DFT results

* cubic hafnium carbide HfC (space group Fm-3m), Pd impurity, rich limits from the elemental reference phases or the onset of spontaneous vacancy formation, neglecting secondary compound phases: PBEsol on r²SCAN geometries (remark: the same calculation in r2SCAN missed its lab check; this route is in doubt) equilibrium activation energy of diffusion by Hf vacancies, from its most stable site (Hf-rich) 13.16 eV, equilibrium activation energy of diffusion by Hf vacancies, from its most stable site (C-rich) 10.13 eV